Calculated properties

Mo3Co in Pm-3n, cubic / MS1 / calculated band gap 0.00 eV
Ta2MoPd in Fm-3m, cubic, with the lattice vectors of Hf2MoPd / MS2 / calculated band gap 0.00 eV